Formula	Space group	Case	Method	Result	measured
pyrochlore Eu2Hf2O7	-	S_O defect (next to 4 Eu), 1 out of 28	PBEsol	length of lattice vector a 10.61 Å; doped-site bond distance d_avg, averaged over the 4 nearest neighbours 2.497 Å; atomic volume change ΔΩ/Ω0 2.646 %	-
ordered K0.5Na0.5NbO3	#6	Sr_K defect, 1 out of 4	r2SCAN	length of lattice vector a 3.979 Å; lattice parameter b 3.970 Å; unit cell dimension c 7.935 Å; doped-site bond distance d_avg, averaged over the 12 nearest neighbours 2.770 Å; atomic volume change ΔΩ/Ω0 -1.552 %	-
FeGe3	#2	-	r2SCAN	length of lattice vector a 4.619 Å; lattice parameter b 4.678 Å; unit cell dimension c 6.359 Å	-
CaMnF6	#225	-	HSE06	length of lattice vector a 8.124 Å; density 2.589 g/cc; average nearest-neighbour interatomic distance 1.860 Å; shortest interatomic contact 1.803 Å	CaMnF6 (LiSbF6 type, R-3): density 3.07 g/cm³ (powder, X-ray density)
TaRuCu	#107	Mn_Ru defect, 1 out of 9	r2SCAN	length of lattice vector a 3.227 Å; unit cell dimension c 8.271 Å; doped-site bond distance d_avg, averaged over the 10 nearest neighbours 2.652 Å; atomic volume change ΔΩ/Ω0 -0.816 %	-
Ag7Cu	#139	-	r2SCAN	length of lattice vector a 4.070 Å; unit cell dimension c 16.02 Å	-
ordered Mg0.25Zn0.75S	#215	Cd_Zn defect, 1 out of 12	r2SCAN	length of lattice vector a 5.487 Å; doped-site bond distance d_avg, averaged over the 4 nearest neighbours 2.519 Å; atomic volume change ΔΩ/Ω0 1.627 %	-
CsCaSbCl6	#149	-	r2SCAN	length of lattice vector a 7.069 Å; unit cell dimension c 7.680 Å	-
La2Pt4Al3Si	#115	Au_Pt defect (site 1 of 3), 1 out of 16	r2SCAN	length of lattice vector a 4.350 Å; unit cell dimension c 10.18 Å; doped-site bond distance d_avg, averaged over the 4 nearest neighbours 2.573 Å; atomic volume change ΔΩ/Ω0 0.518 %	-
TiMoSTe3	#156	Ta_Ti defect, 1 out of 4	r2SCAN+rVV10	length of lattice vector a 3.536 Å; unit cell dimension c 13.67 Å; doped-site bond distance d_avg, averaged over the 3 nearest neighbours 2.433 Å; atomic volume change ΔΩ/Ω0 -0.084 %	-
ordered Sc0.5Ga0.125Al0.375N	#8	-	r2SCAN	length of lattice vector a 11.42 Å; lattice parameter b 3.346 Å; unit cell dimension c 11.43 Å	-
Ti5TaAl6	#65	-	r2SCAN	length of lattice vector a 5.623 Å; lattice parameter b 8.148 Å; unit cell dimension c 8.444 Å	-
Ag3PS4	Pmn21	Rh substituting for P, 1 in 4	HSE06	length of lattice vector a 7.809 Å; lattice parameter b 6.884 Å; unit cell dimension c 6.592 Å; doped-site bond distance d_avg, averaged over the 4 nearest neighbours 2.192 Å; atomic volume change ΔΩ/Ω0 0.720 %	-
HgGaTeI	-	two-dimensional (2D) nanosheet	r2SCAN	length of lattice vector a 4.163 Å; thickness t measured between outermost atomic centres 5.502 Å	-
In4Ga4As5Sb3	Amm2	Te substituting for Sb (site 2 of 2), 1 in 6	r2SCAN	length of lattice vector a 4.299 Å; lattice parameter b 8.619 Å; unit cell dimension c 24.32 Å; doped-site bond distance d_avg, averaged over the 4 nearest neighbours 2.823 Å; atomic volume change ΔΩ/Ω0 1.014 %	-
MgNiSn2	#65	Co_Ni defect, 1 out of 9	r2SCAN	length of lattice vector a 4.572 Å; lattice parameter b 11.94 Å; unit cell dimension c 3.094 Å; doped-site bond distance d_avg, averaged over the 10 nearest neighbours 2.729 Å; atomic volume change ΔΩ/Ω0 -0.279 %	-
Pt3TeS4Se	-	I_S defect (site 1 of 2) in a sheet, 1 out of 16	r2SCAN	length of lattice vector a 6.312 Å; thickness t measured between outermost atomic centres 3.453 Å; doped-site bond distance d_avg, averaged over the 3 nearest neighbours 2.818 Å; per-atom area change ΔA/A0 0.566 %	-
Tl2PdCl3Br	#38	Te_Br defect, 1 out of 4	r2SCAN	length of lattice vector a 4.167 Å; lattice parameter b 10.65 Å; unit cell dimension c 10.10 Å; average nearest-neighbor distance at the doped site 2.530 Å; atomic volume change ΔΩ/Ω0 0.645 %	-
Pb3O4	#55	-	r2SCAN	length of lattice vector a 6.954 Å; lattice parameter b 9.948 Å; unit cell dimension c 3.449 Å	-
U3O8	#63	Hf_U defect (site 1 of 3), 1 out of 12	PBEsol	length of lattice vector a 6.954 Å; lattice parameter b 11.38 Å; unit cell dimension c 8.218 Å; doped-site bond distance d_avg, averaged over the 7 nearest neighbours 2.165 Å; atomic volume change ΔΩ/Ω0 -1.423 %	-
CdZn2SSe2	#119	-	r2SCAN	length of lattice vector a 4.028 Å; unit cell dimension c 17.36 Å	-
rhombohedral MoB2	-	Ru_Mo defect, 1 out of 8	r2SCAN	length of lattice vector a 3.007 Å; unit cell dimension c 20.85 Å; doped-site bond distance d_avg, averaged over the 10 nearest neighbours 2.348 Å; atomic volume change ΔΩ/Ω0 -0.560 %	-
Mn2ZnGa	Fm-3m	Ni substituting for Mn, 1 in 16	PBEsol	length of lattice vector a 5.830 Å; doped-site bond distance d_avg, averaged over the 8 nearest neighbours 2.484 Å; atomic volume change ΔΩ/Ω0 -0.460 %	-
Ge6Si5C3	#8	N_C defect (next to 4 Ge), 1 out of 6	r2SCAN	length of lattice vector a 25.60 Å; lattice parameter b 3.637 Å; unit cell dimension c 5.117 Å; doped-site bond distance d_avg, averaged over the 4 nearest neighbours 2.088 Å; atomic volume change ΔΩ/Ω0 0.332 %	-